amorphous Ga2O3, O atom (neighbours Ga at 1.82 Å (which has 4 O), Ga at 1.86 Å (4 O), Ga at 2.13 Å (5 O)), defect-free, quenched sample 6, rearranged to a lower form, 1 eV broadening, energy scale calibrated to ZnO's measured peak
functional: r²SCAN with half a core hole
remark: such values missed their lab check; a learned potential made the glass
oxygen K-edge XAS onset (0.25 Mb cross-section threshold): 532.09 eV
spectral centroid E_c of the oxygen K-edge absorption in the range 528 to 548 eV: 539.25 eV
energy of the 1st of 2 peaks in the oxygen K-edge X-ray absorption spectrum: 535.3 eV
energy position of oxygen K-edge XANES peak 2 of 2: 539.4 eV

AuAl₂ (gold dialuminide) (space group Fm3̄m), free-standing [110] nanowire (d = 0.77 nm), wire stoichiometry Al₇Au₄, 11 atoms in the 1D unit cell, temperature 300 K, axial current flow
functional: PBEsol on rescaled r²SCAN geometries
remark: not checked against measurements
ballistic conductance: 4.63 G₀
Sharvin conductance per unit cross section G_Sh/A: 0.769 ×10¹⁵ S/m²
ballistic conductance per unit area relative to bulk: 1.07
ratio of electrical conductivity to that of the bulk for a common constant relaxation time: 0.975

MgO (magnesium monoxide) (space group Fm3̄m), lattice O atom given an initial recoil energy, PKA bonded to 6 Mg, 184-atom supercell, T = 0 K, recoil about 3° off [211] and 33° from the direction to a bonded neighbor, impact parameter 1.1 Å with the Mg atom 1.8 Å ahead, single trajectory at a PKA energy of 42.8 eV
functional: DFT-r2SCAN
remark: not checked against measurements
max. PE over trajectory frames (perfect lattice taken as zero): 33.30 eV

beta-trisilicon tetranitride (space group P6₃/m), (C(Si)–Ge(Si)) defect complex, lowest-energy structure taken separately for each charge
functional: DFT-r2SCAN
remark: not checked against measurements
relaxation volume (charge state -2, electron reservoir at the VBM): 2.9 Å^3
relaxation volume in charge state -2 with the Fermi level at the conduction band minimum: -1.7 Å^3
slope of defect formation energy vs. (001) biaxial tensile strain, charge state -2, Fermi level at VBM: 15 meV/%
strain derivative of the defect formation energy for uniaxial stress along [100] (tensile strain positive), charge state -2, E_F at the VBM, minimum over defect orientations: -11 meV/%
max. dE_f/dε over orientations (uniaxial stress ∥ [100], tensile ε > 0, q = -2, E_F = E_VBM): 33 meV/%

hydrogen interstitial defect in amorphous In-Ga-Zn oxide of metal composition In:Ga:Zn = 3:1:1, N = 168 atoms, sample 2
functional: DFT-r2SCAN
remark: a learned potential made the glass; the activation energy is too high, to judge by measurements
minimax barrier for long-range diffusion starting at the lowest-energy site, charge state +1: 1.27 eV

monoclinic zirconium(IV) oxide (space group P2₁/c), (Sr(Zr)–Ta(Zr)) defect complex, charge -2, spin 1/2, about C1 symmetry, nucleus: Zr with 7 O at 1.99 to 2.32 Å, 3.92 Å from the atom with the most spin
functional: DD-PBE0 on HSE06 geometries
remark: not checked against measurements
quadrupole interaction constant eQV_zz/h for zirconium-91: -35.3 MHz

low-cristobalite SiO₂(101) carrying 4.9 single silanol (≡Si–OH) sites per nm², etch step (*O)SiF(CH3)2 + H2O(g) → *OH + SiF(CH3)2(OH)(g) (H2O breaking the last Si-O back bond), in-plane cell area of 1.63 nm²
functional: HSE06-D3(BJ)//r²SCAN+rVV10
remark: r2SCAN+rVV10 missed its lab check on barriers
activation energy from the adsorbed state: 1.60 eV
transition-state energy minus the sum of the isolated reactant energies: 0.96 eV
reverse barrier from the adsorbed products: 1.27 eV

HfSiO₄ (hafnium(IV) silicate) (space group I4₁/amd), (N(O)–N(O)) defect complex, charge +1, spin 1/2, about C1 symmetry, nucleus: Si with 3 O at 1.60 to 1.61 Å and 1 N at 1.78 Å, 1.78 Å from the atom with the most spin
functional: PBEsol on HSE06 geometries
remark: a lower, rearranged state exists
Voronoi atomic spin population ρ: 0.012 electrons

Ge(111) with a single hydrogen atom chemisorbed on each first-layer germanium atom, etch step (*Ge)GeF3 + H2O(g) → *GeH + GeF3(OH)(g) (H2O breaking the last Ge-Ge back bond; once the site has reacted with 2 HF), in-plane cell area of 1.25 nm²
functional: r²SCAN+rVV10
remark: not checked against measurements
energy of adsorption before reaction (negative = favourable): -0.33 eV

hydroxylated monoclinic HfO2(001), with 7.6 bridging OH per nm², then modified (added HCl: 5.7 per nm²), recoil ejection of Cl from the surface, kick along the outward normal to the Cl atom, which has no covalent bonds to the surface and is outermost, 1.06 nm² cell at 0 K
functional: r²SCAN molecular dynamics
remark: not checked against measurements; it's an ion on the surface but leaves neutral, so this includes moving an electron
energy threshold for recoil-induced ejection (E_thr): 5.45 eV
threshold recoil energy normalized to the frozen-atom removal energy: 0.99

Al(CH₃)₂Cl adsorbed on Al-terminated Al₃Ta(110) precovered with 8.6 Cl per nm², A = 1.4 nm²
functional: optB88-vdW//rev-vdW-DF2
remark: the same calculation in rev-vdW-DF2 missed its lab check on clean surfaces; the surface itself rearranges; an adsorbed state may be short-lived; the layer has a lower arrangement that the search missed; may include a further rebuilding of the surface
adsorption energy (negative values indicate binding): 0.68 eV
change in adsorption energy relative to the clean surface (positive = weaker binding): 2.16 eV

4H-SiC (space group P63mc), Zn on Si's site, on the hexagonal site of Si, net spin 1 μB at charge -1 and 0 μB at charge -2
functional: HISS
remark: such values missed their lab check
vertical emission energy for radiative electron capture at charge state -1: 1.63 eV
vertical photoionization energy for electron emission from charge state -2: 2.60 eV
vertical PL energy, valence band hole captured by the defect at q = -2: 1.08 eV
optical ionization energy (vertical) for hole detrapping from charge -1: 2.05 eV

fluorinated wurtzite ZnO(10-10), with 11.9 F per nm², ligand transfer F* + SiBr(CH3)3 → Br* + SiF(CH3)3, which hands Br to a top Zn atom (originally bonded to 4 F and 1 O), 1.34 nm² cell
functional: transition-state theory on HSE06-D3(BJ)//r²SCAN+rVV10
remark: r2SCAN+rVV10 missed its lab check on barriers; the barrier may be largely the molecule's release from another site; the surface is metastable, as it has a lower form
log10 of the rate constant (s⁻¹) from the adsorbed state at 150 °C: 4.3
log10 of the rate constant (s⁻¹) from the adsorbed state at 250 °C: 5.9
log10 of the rate constant (s⁻¹) from the adsorbed state at 350 °C: 6.9

zinc blende SiGe, (P(Ge)–Sb(Si)) defect complex, ordered alloy, +1 charge state, total spin 1/2, near-C3v symmetry
functional: PBEsol on HSE06 geometries
summed spin population Σρ(Ge): 0.32 electrons
summed spin population Σρ(P): 0.20 electrons
summed spin population Σρ(Sb): 0.18 electrons
summed spin population Σρ(Si): 0.30 electrons

vacant Si site near the interface of Al₂O₃ on 4H-SiC(0001), d = 0.8 Å into 4H-SiC at interface 1 (Si face (0001) facing Al₂O₃), bonds to 3 C + 1 O
functional: DFT-HSE06
remark: one site in one model; the defect moves or rebonds away from this site; not converged with the cell's size; this method missed its lab check; includes rebonding
mass-weighted distortion ΔQ (+2/-4): 22.1 amu^½ Å

HfZrO₄ (hafnium zirconate) (space group Pc), (N(O)–N(O)) defect complex, polar orthorhombic phase, Hf and Zr in alternate (001) planes, charge +3, spin 1/2, on the O site with 2 Hf and 1 Zr at a mean 2.11 Å and the O site with 2 Hf and 2 Zr at a mean 2.19 Å, about C1 symmetry, nucleus: Zr with 5 O at 1.97 to 2.20 Å and 2 N at 2.26 to 2.42 Å, 2.42 Å from the atom with the most spin
functional: DFT-HSE06
remark: the isotropic part lacks core polarization
⁹¹Zr dipolar hyperfine term T (A∥ = a_iso + 2T): -7.75 MHz